DFT results

reaction of NbO(OH)₂–ONbO(OH)₂ (model compound for Nb₂O₅) with HF and the H₃O⁺ ion that cleaves the Nb–O linkage in water, 3 additional explicit water molecules, 1 M preassociated etchant, incoming ligand binds to the metal first
functional: PBE0-D3(BJ)/SMD//B3LYP-D4
remark: this method missed its lab check; includes the metal's uptake of water; the metal may hold too few waters; forms with a further bridge, which can be much lower, were left out
Gibbs energy of activation for TS1 measured from the separated reactants (Nb-F formation and H transfer, 25 °C): -6.6 kJ mol⁻¹
Gibbs free energy change from the separated reactants to the bond-intact intermediate bearing a new non-water ligand on the metal center at 25 °C: -60.2 kJ mol⁻¹
ΔG of TS2 vs. separated reactants (Nb–O cleavage, 25 °C): -26.4 kJ mol⁻¹
ΔG_PC relative to isolated reactants (T = 25 °C): -44.6 kJ mol⁻¹

silicon nitride Si-N scission by HF₂⁻ with NH₄⁺ (aqueous, cluster model Si(NH₂)₂F-NHSiH₃), extra explicit H2O: 3, etchant: 1 mol/L, preassociated, mechanism: associative
functional: ωB97M-V/SMD//B3LYP-D4
remark: this method missed its lab check; in ωB97M-V/SMD it lies below a neighboring minimum, so is no barrier from that side
ΔG‡(TS1) vs. separated reactants (Si–F formation, 25 °C): 23.5 kJ mol⁻¹